Simulation summary

Q: What does PBE0-D3(BJ)//ωB97X-D3(BJ) give for the gas-phase ion-pair formation e⁻ + Ti(MeCp)H3 → TiH3⁺ (rearranged) + MeCp⁻ + e⁻ (remark: not checked against measurements)?
A: The reaction threshold energy from thermochemistry at 0 K is 9.35 eV.

Task: estimate the CCSD(T)//ωB97X-D3(BJ) result for the gas-phase dissociative electron attachment e⁻ + SiCl3(OiPr) → SiCl2(OiPr)⁻ + Cl (remark: not checked against measurements).
Answer: reaction threshold energy from thermochemistry at 0 K 2.25 eV

Q: What does B2GP-PLYP-D3(BJ)//ωB97X-D3(BJ) give for the gas-phase dissociative ionization e⁻ + IrCp(vtms)(CO) → IrCp(vtms)⁺ + CO + 2 e⁻ (vtms: vinyltrimethylsilane) (remark: not checked against measurements)?
A: The reaction threshold energy from thermochemistry at 0 K is 8.71 eV.

Q: What does r2SCAN-D4//ωB97X-D3(BJ) give for the gas-phase ion-pair formation e⁻ + Sc(NMe2)3 → Sc(NMe2)2⁺ + NMe2⁻ + e⁻ (remark: not checked against measurements)?
A: The reaction threshold energy from thermochemistry at 0 K is 8.31 eV.

Q: What does PBE0-D3(BJ)//ωB97X-D3(BJ) give for the gas-phase dissociative electron attachment e⁻ + SeH(OSiMe3) → Se(OSiMe3)⁻ + H (remark: not checked against measurements)?
A: The reaction threshold energy from thermochemistry at 0 K is 0.95 eV.

Task: estimate the r2SCAN-D4//ωB97X-D3(BJ) result for the gas-phase dissociative ionization e⁻ + Mo(NtBu)(NMe2) → Mo(NtBu) + NMe2⁺ (rearranged) + 2 e⁻ (remark: not checked against measurements; a ground state's spin is unsure).
Answer: reaction threshold energy from thermochemistry at 0 K 9.80 eV

Task: estimate the PBE0-D3(BJ)//ωB97X-D3(BJ) result for the gas-phase ion-pair formation e⁻ + V(NHMe)4 → V(NHMe)3⁻ + NHMe⁺ (rearranged) + e⁻ (remark: not checked against measurements).
Answer: reaction threshold energy from thermochemistry at 0 K 8.75 eV

Task: estimate the ωB97M-V//ωB97X-D3(BJ) result for the gas-phase dissociative electron attachment e⁻ + Te(OiPr)2 → Te(OiPr)⁻ + OiPr (remark: not checked against measurements).
Answer: reaction threshold energy from thermochemistry at 0 K 0.54 eV

Q: What does CCSD(T)//ωB97X-D3(BJ) give for the gas-phase dissociative electron attachment e⁻ + S(OiPr)2 → S(OiPr)⁻ + OiPr (remark: not checked against measurements)?
A: The reaction threshold energy from thermochemistry at 0 K is 1.17 eV.

Q: What does CCSD(T)//ωB97X-D3(BJ) give for the gas-phase ion-pair formation e⁻ + GaMe2(NC4H8) → GaMe2⁻ + NC4H8⁺ (rearranged) + e⁻ (ligand: pyrrolidino) (remark: not checked against measurements)?
A: The reaction threshold energy from thermochemistry at 0 K is 7.71 eV.

Task: estimate the B2GP-PLYP-D3(BJ)//ωB97X-D3(BJ) result for the gas-phase ion-pair formation e⁻ + PMe2(NEtMe) → PMe2⁻ + NEtMe⁺ (rearranged) + e⁻ (remark: not checked against measurements).
Answer: reaction threshold energy from thermochemistry at 0 K 7.56 eV

Task: estimate the CCSD(T)//ωB97X-D3(BJ) result for the gas-phase dissociative ionization e⁻ + BMe2(dmp) → BMe(dmp)⁺ + CH3 + 2 e⁻ (dmp: 3-dimethylaminopropyl) (remark: not checked against measurements).
Answer: reaction threshold energy from thermochemistry at 0 K 8.21 eV